When a single F adatom on a free-standing 2H WS2 monolayer with 2% in-plane biaxial compression is calculated with r²SCAN+rVV10+SOC (remark: such values missed their lab check), the transition level above valence band (+1/0) is 0.04 eV, the transition level below conduction band (+1/0) is 1.72 eV, the transition level relative to the vacuum level (+1/0) is -5.61 eV, the transition level above valence band (0/-1) is 0.76 eV, the transition level below conduction band (0/-1) is 1.00 eV and the transition level relative to the vacuum level (0/-1) is -4.89 eV.

When gaseous Ti(CH2Ph)Cl3 (name: (benzyl)trichlorotitanium) is calculated with binary-encounter-Bethe (BEB) theory on Hartree-Fock orbitals with an ωB97M-V threshold (remark: not checked against measurements), the peak total electron-impact ionization cross section is 26.2 Å² and the electron energy at the peak of the ionization cross section is 74 eV.

We ran r2SCAN on a Zn atom (bonded to 4 O; 3.97 Å from the defect) at interstitial H (charge +1; as a hydroxyl; nearest metals Zn at 2.5 Å, In at 2.6 Å, In at 2.6 Å, Zn at 2.7 Å and In at 2.8 Å) in a-InZnO (In:Zn = 2:1) (remark: such values missed their lab check; a learned potential made the glass) and found that its quadrupole coupling C_Q of ⁶⁷Zn is 18.3 MHz and its field-gradient asymmetry η is 0.16.

When the reaction Ge-Se + CH3OH → Ge-OCH3 + H-Se of one molecule with one Ge-Se bond in amorphous GeSe network (at one 2.4 Å bond picked as typical, with the attacked Ge bonded to 2 Se and 2 Ge, and the leaving Se to 2 Ge at an angle of 96° to the bond, in the product) is calculated with r²SCAN+rVV10 (remark: a learned potential made the glass; the search may have missed a lower form), the distance from the attacked Ge to the leaving Se is 3.18 Å, the distance from the attacked Ge to the molecule's O is 1.83 Å, the distance from the molecule's O to the transferred H is 4.85 Å and the distance from the leaving Se to the transferred H is 1.48 Å.

We ran LAK on r²SCAN geometries on a Zn atom (with a share of the trapped electrons; neighbours O at 1.96, 2.06 and 2.16 Å; nearest metal Ga at 2.33 Å; 1.83 Å from the defect) at an O vacancy holding one H (charge -1; as H on metal; the missing O was bonded to 1 In, 1 Ga and 2 Zn; nearest metals Ga at 1.8 Å, Zn at 1.8 Å, In at 2.4 Å, Zn at 2.4 Å and Ga at 2.6 Å) in amorphous multicomponent oxide with In, Ga and Zn cations in a mole ratio of 3:2:1 (remark: such values missed their lab check; a learned potential made the glass; it may ionize in a larger cell; metals trap two of the electrons, and in HSE06 such forms are almost never as stable as charge +1; the sign means little, as η is near 1) and found that its quadrupole coupling C_Q of ⁶⁷Zn is -27.2 MHz and its field-gradient asymmetry η is 0.94.

We ran HSE06 on a boron–phosphorus defect pair (B(Si)–P(Si)) in quartz (SiO2) [P3221] (net spin 1 μB at charge -1 and 0 μB at charge -2, in a metastable form at charge -2) (remark: one charge is never the lowest (negative U); the pair isn't bound at some charges; such energies were too low in their lab check) and found that its vertical photoionization energy (electron release from charge -2) is 3.73 eV and its vertical emission energy if radiative (hole capture at charge -2) is 4.10 eV.

When the band of the symmetric N-H stretch of hydrogen-bonded NH2 bonded to Hf and Si (one mode per cell) at the reacting site after the step N-H* + HfCl4 → N-HfCl3* + HCl on β-Si3N4(0001) with 6.0 NH2 and 6.0 NH per nm² (1.5 nm² cell) is calculated with rev-vdW-DF2 (remark: not checked against measurements; the product may have lower forms), the infrared intensity (per cell, field normal to the surface) is 9.8 km/mol.

We ran HISS on near-interfacial V_O (N added) in GeO2/Ge(001) (0.4 Å into the amorphous GeO2 from interface 1) (remark: one site in one model; not checked against measurements) and found that its binding energy (positive if bound) relative to a free N atom (charge +1 before and after) is 4.19 eV, its binding energy (positive if bound) relative to a free N atom (charge 0 before and after) is 3.80 eV, its binding energy (positive if bound) relative to a free N atom (charge -1 before and after) is 5.05 eV, its binding energy (positive if bound) relative to a free N atom (Fermi level at the VBM of Ge) is 3.98 eV, its binding energy (positive if bound) relative to a free N atom (Fermi level at mid-gap of Ge) is 4.12 eV and its binding energy (positive if bound) relative to a free N atom (Fermi level at the CBM of Ge) is 4.58 eV.